Calculated properties

harmonic transition-state theory on RPBE//rev-vdW-DF2 predicts that the reaction SiH2I* → SiH2* + I* on Si-terminated TaSi2(10-12) has a log10 kf(200 °C) in s⁻¹ of 11.0, a log10 kf(300 °C) in s⁻¹ of 11.3 and a log10 kf(400 °C) in s⁻¹ of 11.5.
harmonic transition-state theory on optB88-vdW//rev-vdW-DF2 predicts that the reaction Rh(CH2CHCHCH2)(Cp)* + O* → Rh(CH2CHCHCH2)* + cyclo[CH(O)CHCHCHCH]* on Rh(111) (remark: the same calculation in rev-vdW-DF2 missed its lab check on barriers; a lower path, on which other bonds change too, may exist; only an estimate, as no saddle converged) has a log10 of the forward rate constant in s⁻¹ at 200 °C, per site at unit coverages of -3.4, a log10 of the forward rate constant in s⁻¹ at 300 °C, per site at unit coverages of -0.6, a log10 of the forward rate constant in s⁻¹ at 400 °C, per site at unit coverages of 1.3 and a log10 of the reverse rate constant in s⁻¹ at 300 °C, per site at unit coverages of 3.4.
harmonic transition-state theory on r2SCAN+rVV10//rev-vdW-DF2 predicts that the surface reaction ScCp2Cl(ads) + Al(C2H5)2(ads) → ScCp2(ads) + Al(C2H5)2Cl(ads) on Al/Sc-terminated Al3Sc(111) (remark: the same calculation in rev-vdW-DF2 missed its lab check on barriers; the path may rise further; only an estimate, as no saddle converged) has a log10 of the forward rate constant in s⁻¹ at 200 °C, per site at unit coverages of 5.8, a log10 of the forward rate constant in s⁻¹ at 300 °C, per site at unit coverages of 6.7, a log10 of the forward rate constant in s⁻¹ at 400 °C, per site at unit coverages of 7.4 and a log10 of the reverse rate constant in s⁻¹ at 300 °C, per site at unit coverages of 7.6.
harmonic transition-state theory on RPBE//rev-vdW-DF2 predicts that the splitting of adsorbed CH3N into adsorbed CH3 and one nitrogen adatom on the silicon-terminated (10-11) plane of hexagonal MoSi2 has a log10 kf(200 °C) in s⁻¹ of -7.4, a log10 kf(300 °C) in s⁻¹ of -3.6, a log10 kf(400 °C) in s⁻¹ of -1.0 and a log10 of the reverse rate constant in s⁻¹ at 300 °C, per site at unit coverages of -4.4.
harmonic transition-state theory on RPBE//rev-vdW-DF2 gives loss of a C atom from COH* to the Ir(111) surface, leaving OH* + C* a log10 kf(200 °C) in s⁻¹ of -6.3, a log10 kf(300 °C) in s⁻¹ of -3.0, a log10 kf(400 °C) in s⁻¹ of -0.7 and a log10 of the reverse rate constant in s⁻¹ at 300 °C, per site at unit coverages of 6.2.
harmonic transition-state theory on r2SCAN+rVV10//rev-vdW-DF2 gives the bond scission of adsorbed Mo(CO)5 that gives Mo(CO)4* and CO* on the Si-terminated (110) surface of Mo3Si (remark: the same calculation in rev-vdW-DF2 missed its lab check on barriers; a bond is so stretched that an adsorbate may be little more than its pieces; the saddle is mainly another motion than the bond's breaking) a log10 kf(200 °C) in s⁻¹ of 10.0, a log10 kf(300 °C) in s⁻¹ of 10.5 and a log10 kf(400 °C) in s⁻¹ of 10.9.
harmonic transition-state theory on r2SCAN+rVV10//rev-vdW-DF2 gives the surface reaction Ta(CH3)3Cl2* + H* → Ta(CH3)3Cl* + HCl* on the Al-terminated Al3Ta(110) surface (remark: the same calculation in rev-vdW-DF2 missed its lab check on barriers; an adsorbed state has a lower form, perhaps behind a barrier; only an estimate, as no saddle converged) a log10 of the forward rate constant in s⁻¹ at 200 °C, per site at unit coverages of 4.9, a log10 of the forward rate constant in s⁻¹ at 300 °C, per site at unit coverages of 6.1 and a log10 of the forward rate constant in s⁻¹ at 400 °C, per site at unit coverages of 7.0.
harmonic transition-state theory on r2SCAN+rVV10//rev-vdW-DF2 gives the reaction Ru(Me-amd)(CO)2* → Ru(Me-amd)(CO)* + CO* on Ru(10-15) (Me-amd: N,N'-dimethylacetamidinate) (remark: the same calculation in rev-vdW-DF2 missed its lab check on barriers) a log10 kf(200 °C) in s⁻¹ of 11.8, a log10 kf(300 °C) in s⁻¹ of 12.0, a log10 kf(400 °C) in s⁻¹ of 12.2 and a log10 of the reverse rate constant in s⁻¹ at 300 °C, per site at unit coverages of 10.3.